{"compound": "sp²-hybridized amorphous BN", "system": "reaction B-N + H2S → B-SH + H-N of one molecule with one B-N bond, at one 1.41 Å bond picked for a low transition state, with the attacked B bonded to 3 N, and the leaving N to 3 B at angles of 112° and 123° to the bond", "method": "r²SCAN on r²SCAN+rVV10 geometries", "remark": "barely checked against measurements; the glass is a bond-switching model; other bonds change too; probably about 0.2 eV too low, to judge by coupled cluster on molecules; the highest of 2 saddles; the attacked bond doesn't fully break", "saddle-point energy (isolated molecule + pristine glass taken as zero) [eV]": 0.68, "activation energy E_a from the lowest-energy pre-reaction state at the bond [eV]": 0.77}
{"compound": "a-ZrSiO4", "system": "reaction Si-O + H2 → Si-H + H-O of one molecule with one Si-O bond, at one 1.61 Å bond picked for a low transition state, with the attacked Si bonded to 4 O, and the leaving O to 1 Si and 1 Zr at an angle of 126° to the bond", "method": "r²SCAN+rVV10", "remark": "barely checked against measurements; a learned potential made the glass; other bonds change too; probably about 0.2 eV too low, to judge by coupled cluster on molecules; the search is unsure in glasses with a metal; the attacked bond doesn't fully break", "saddle-point energy (isolated molecule + pristine glass taken as zero) [eV]": 1.34, "activation energy E_a from the lowest-energy pre-reaction state at the bond [eV]": 1.36}
{"compound": "a-CaMgSi2O6", "system": "reaction Si-O + HF → Si-F + H-O of one molecule with one Si-O bond, at one 1.62 Å bond picked for a low transition state, with the attacked Si bonded to 4 O, and the leaving O to 1 Si and 2 Mg at angles of 110° and 120° to the bond", "method": "rev-vdW-DF2 on r²SCAN+rVV10 geometries", "remark": "barely checked against measurements; a learned potential made the glass; other bonds change too; probably about 0.2 eV too low, to judge by coupled cluster on molecules; the search is unsure in glasses with a metal; the highest of 2 saddles; the attacked bond doesn't fully break", "saddle-point energy (isolated molecule + pristine glass taken as zero) [eV]": -0.32}
{"compound": "a-Zr2Al2O7", "system": "reaction Zr-O + H2 → Zr-H + H-O of one molecule with one Zr-O bond, at one 2 Å bond picked for a low product, with the attacked Zr bonded to 6 O, and the leaving O to 3 Zr at angles of 103° and 126° to the bond", "method": "r²SCAN on r²SCAN+rVV10 geometries", "remark": "barely checked against measurements; a learned potential made the glass; other bonds change too; probably about 0.2 eV too low, to judge by coupled cluster on molecules; the search is unsure in glasses with a metal; the attacked bond doesn't fully break", "saddle-point energy (isolated molecule + pristine glass taken as zero) [eV]": 1.35}
{"compound": "a-WO3", "system": "reaction W-O + HBr → W-Br + H-O of one molecule with one W-O bond, at one 1.69 Å bond picked as typical, with the attacked W bonded to 5 O, and the leaving O to 1 W", "method": "r²SCAN+rVV10", "remark": "barely checked against measurements; a learned potential made the glass; its cells are open ones, with large voids; probably about 0.2 eV too low, to judge by coupled cluster on molecules; the search is unsure in glasses with a metal; the attacked bond doesn't fully break", "saddle-point energy (isolated molecule + pristine glass taken as zero) [eV]": 0.56, "activation energy E_a from the lowest-energy pre-reaction state at the bond [eV]": 1.03}
{"compound": "a-Hf2Si2O5N2", "system": "reaction Si-O + H2 → Si-H + H-O of one molecule with one Si-O bond, at one 1.59 Å bond picked as typical, with the attacked Si bonded to 2 O and 2 N, and the leaving O to 1 Si and 1 Hf at an angle of 171° to the bond", "method": "PBE0-D3(BJ) on r²SCAN+rVV10 geometries", "remark": "barely checked against measurements; a learned potential made the glass; other bonds change too; probably about 0.2 eV too low, to judge by coupled cluster on molecules; the search is unsure in glasses with a metal; the attacked bond doesn't fully break", "saddle-point energy (isolated molecule + pristine glass taken as zero) [eV]": 2.30, "activation energy E_a from the lowest-energy pre-reaction state at the bond [eV]": 2.61}
{"compound": "a-Si2N2O", "system": "reaction Si-N + HCl → Si-Cl + H-N of one molecule with one Si-N bond, lowest found in a search over such bonds", "method": "rev-vdW-DF2 on r²SCAN+rVV10 geometries", "remark": "barely checked against measurements; a learned potential made the glass; probably about 0.2 eV too low, to judge by coupled cluster on molecules; the molecule may have easier ways to react; the attacked bond doesn't fully break", "saddle-point energy (isolated molecule + pristine glass taken as zero) [eV]": 0.43}
{"compound": "a-HfAl2O5", "system": "reaction Hf-O + H2 → Hf-H + H-O of one molecule with one Hf-O bond, at one 2 Å bond picked as typical, with the attacked Hf bonded to 7 O, and the leaving O to 1 Al and 2 Hf at angles of 103° and 121° to the bond", "method": "rev-vdW-DF2 on r²SCAN+rVV10 geometries", "remark": "barely checked against measurements; a learned potential made the glass; probably about 0.2 eV too low, to judge by coupled cluster on molecules; the search is unsure in glasses with a metal; the attacked bond doesn't fully break", "saddle-point energy (isolated molecule + pristine glass taken as zero) [eV]": 2.32}
{"compound": "normal-density amorphous SiO2 generated by bond switching", "system": "reaction Si-O + HCl → Si-Cl + H-O of one molecule with one Si-O bond, at one 1.61 Å bond picked as typical, with the attacked Si bonded to 4 O, and the leaving O to 2 Si at an angle of 146° to the bond", "method": "r²SCAN+rVV10", "remark": "barely checked against measurements; the glass is a bond-switching model; probably about 0.2 eV too low, to judge by coupled cluster on molecules; the attacked bond doesn't fully break", "saddle-point energy (isolated molecule + pristine glass taken as zero) [eV]": 1.77, "activation energy E_a from the lowest-energy pre-reaction state at the bond [eV]": 1.10}
{"compound": "amorphous hydrogenated silicon-rich nitride (SiN:H) with 13 atomic percent hydrogen (simulation cell Si52N56H16)", "system": "reaction Si-N + HCl → Si-Cl + H-N of one molecule with one Si-N bond, at one 1.76 Å bond picked for a low product, with the attacked Si bonded to 1 H, 2 N and 1 Si, and the leaving N to 3 Si at angles of 119° and 125° to the bond", "method": "r²SCAN+rVV10", "remark": "barely checked against measurements; the glass is a bond-switching model; probably about 0.2 eV too low, to judge by coupled cluster on molecules; the highest of 2 saddles; leaves out any barrier to the bond's final parting; a higher saddle may lie on the way", "saddle-point energy (isolated molecule + pristine glass taken as zero) [eV]": 0.57, "activation energy E_a from the lowest-energy pre-reaction state at the bond [eV]": 0.95}
{"compound": "amorphous H12Si108 (a-Si:H, 10 at.% H)", "system": "reaction Si-H + HBr → Si-Br + H2 of one molecule with one Si-H bond, at one 1.5 Å bond picked as typical, with the attacked Si bonded to H at 1.50, Si at 2.38, Si at 2.39 and Si at 2.41 Å, and the leaving H to 1 Si", "method": "PBE0-D3(BJ) on r²SCAN+rVV10 geometries", "remark": "barely checked against measurements; a learned potential made the glass; some cells of the glass have a lower form; probably about 0.2 eV too low, to judge by coupled cluster on molecules", "saddle-point energy (isolated molecule + pristine glass taken as zero) [eV]": 1.02}
{"compound": "a-HfSiO4", "system": "reaction Hf-O + H2S → Hf-SH + H-O of one molecule with one Hf-O bond, at one 2.07 Å bond picked as typical, with the attacked Hf bonded to 6 O, and the leaving O to 1 Si and 2 Hf at angles of 100° and 141° to the bond", "method": "r²SCAN+rVV10", "remark": "barely checked against measurements; a learned potential made the glass; probably about 0.2 eV too low, to judge by coupled cluster on molecules; the search is unsure in glasses with a metal; the attacked bond doesn't fully break", "saddle-point energy (isolated molecule + pristine glass taken as zero) [eV]": 1.77, "activation energy E_a from the lowest-energy pre-reaction state at the bond [eV]": 0.63}
{"compound": "a-As2Se3", "system": "reaction As-As + H2 → As-H + H-As of one molecule with one As-As bond, at one 2.54 Å bond picked for a low transition state, with the attacked As bonded to 2 Se and 1 As, and the leaving As to 2 Se and 1 As at angles of 84° and 99° to the bond", "method": "rev-vdW-DF2 on r²SCAN+rVV10 geometries", "remark": "barely checked against measurements; a learned potential made the glass; other bonds change too; probably about 0.2 eV too low, to judge by coupled cluster on molecules; the gap nearly closes, so one determinant may be unreliable", "saddle-point energy (isolated molecule + pristine glass taken as zero) [eV]": 1.54, "activation energy E_a from the lowest-energy pre-reaction state at the bond [eV]": 1.56}
{"compound": "a-C:H with 36 at.% H (modeled as C96H54)", "system": "reaction C=C + NH3 → C(NH2)-CH of one molecule with one C=C bond, at one 1.35 Å bond picked as typical, with the attacked C bonded to 3 C, and the double bond's other C to 1 H and 2 C at angles of 120° and 124° to the bond", "method": "rev-vdW-DF2 on r²SCAN+rVV10 geometries", "remark": "barely checked against measurements; the glass is a bond-switching model; probably about 0.2 eV too low, to judge by coupled cluster on molecules", "saddle-point energy (isolated molecule + pristine glass taken as zero) [eV]": 3.34, "activation energy E_a from the lowest-energy pre-reaction state at the bond [eV]": 3.78}
{"compound": "amorphous SrTiO3", "system": "reaction Ti-O + H2 → Ti-H + H-O of one molecule with one Ti-O bond, at one 1.79 Å bond picked for a low transition state, with the attacked Ti bonded to 5 O, and the leaving O to 1 Ti and 3 Sr at angles of 108°, 119° and 131° to the bond", "method": "r²SCAN on r²SCAN+rVV10 geometries", "remark": "barely checked against measurements; a learned potential made the glass; other bonds change too; probably about 0.2 eV too low, to judge by coupled cluster on molecules; the search is unsure in glasses with a metal; reducing the cations instead may be far more favourable; the attacked bond doesn't fully break", "saddle-point energy (isolated molecule + pristine glass taken as zero) [eV]": 0.88}
{"compound": "amorphous La2Si2O7", "system": "reaction Si-O + NH3 → Si-NH2 + H-O of one molecule with one Si-O bond, at one 1.63 Å bond picked for a low transition state, with the attacked Si bonded to 4 O, and the leaving O to 1 Si and 2 La at angles of 100° and 130° to the bond", "method": "PBE0-D3(BJ) on r²SCAN+rVV10 geometries", "remark": "barely checked against measurements; a learned potential made the glass; other bonds change too; probably about 0.2 eV too low, to judge by coupled cluster on molecules; the search is unsure in glasses with a metal; the highest of 3 saddles; includes a lasting rearrangement of the glass", "saddle-point energy (isolated molecule + pristine glass taken as zero) [eV]": 0.48}